Within PBEsol ΔSCF on r2SCAN+rVV10 geometries, a Si atom (in Cl3Si; bonded to 3 Cl, and to Hf of the surface) of the adsorbed product of the step SiCl3* → SiCl2* + Cl* (earlier: Si2Cl6 dissociates at its bond to SiCl3; SiCl3 = trichlorosilyl) on bare monoclinic HfO2(-111) (coverage 0.76 per nm²) (remark: its lab check passed, but had no case like this; the product may have lower forms) is found to have a core-level Si 2p3/2 binding energy (from the vacuum level of the adsorbate-free surface, calibrated to one measured line) of 106.77 eV.
Within HSE06 ΔSCF on r2SCAN+rVV10 geometries, a surface Si atom (bonded to 2 Si, and to O and Ru of the adsorbate; 2.4 Å below the adsorbate-free surface's top heavy atom) beside reacted RuO4 (split into ORu (on Si) and 3 × O (on Si)) on Si(100)-(2×1), with one NH2 and one H on each dimer, and every NH2 on the same side of the row (coverage 0.85 per nm²) (remark: its lab check passed, but had no case like this; other products may be lower) is found to have a core-level Si 2p3/2 binding energy (from the vacuum level of the adsorbate-free surface, calibrated to one measured line) of 104.16 eV and a core-level Si 2p3/2 binding-energy shift (relative to the substrate's own line) of 0.80 eV.
Within HSE06 ΔSCF on r2SCAN+rVV10 geometries, a Si atom (in a molecule with no bond to the surface; bonded to 4 C) of intact adsorbed SiMe4 on clean amorphous InGaZnO$_{4}$ (coverage 0.86 per nm²) (remark: its lab check passed, but had no case like this; one small patch, and a learned potential made the glass) is found to have a core-level Si 2p3/2 binding energy (from the vacuum level of the adsorbate-free surface, calibrated to one measured line) of 106.24 eV.
Within r2SCAN ΔSCF on r2SCAN+rVV10 geometries, a Si atom (in SiH3; bonded to 3 H, and to Au of the surface) of the adsorbed product of the step SiH4 → SiH3* + H* on bare Au(111) (coverage 0.86 per nm²) (remark: its lab check passed, but had no case like this; the real surface's full reconstruction is left out; the product may have lower forms) is found to have a core-level Si 2p3/2 binding energy (from the Fermi level, calibrated to one measured line) of 99.24 eV.